Compound	Symmetry	Functional	F_vib including zero-point energy at 50 K [meV/atom]	F_vib including zero-point energy at 100 K [meV/atom]	F_vib including zero-point energy at 200 K [meV/atom]	F_vib including zero-point energy at 298 K [meV/atom]	F_vib including zero-point energy at 600 K [meV/atom]	F_vib including zero-point energy at 1000 K [meV/atom]
KCuNpS3	Cmcm	r²SCAN	31	27	8	-23	-158	-397
CoP2O6	C2/c	r²SCAN+U	97	95	88	75	3	-142
Sr3CaIr2O9	P21/c	r²SCAN	57	55	44	24	-75	-261
YbAuIn	P-62m	r²SCAN	15	6	-27	-71	-253	-554
full-Heusler Fe2VGa	-	r²SCAN	40	38	26	3	-108	-314
Y3Ag3TeS8	R-3m	r²SCAN	27	21	-3	-38	-188	-447
BaAlSi5O2N7	P1	r²SCAN	103	102	96	85	23	-109
Nd2MoO4(SeO3)2	P-1	r²SCAN	66	64	53	34	-60	-239
K2Na3P3O10	C2/c	r²SCAN	79	77	66	47	-43	-215
YCuF6	R-3	r²SCAN	51	49	36	15	-89	-285
Ba2PN3	P-1	r²SCAN	67	64	50	28	-73	-262
Na4Cd2Si3O10	C2/c	r²SCAN	74	72	62	45	-43	-212
Sr6BiFe(BO3)6	R-3	r²SCAN+U	85	83	73	56	-29	-194
B2 W0.5Mo0.5	-	r²SCAN	34	31	16	-11	-134	-356
hexalithium disilicate	P-421m	r²SCAN	87	86	80	69	2	-139
SrMg2CrN4	Pmn21	r²SCAN	74	73	65	50	-29	-189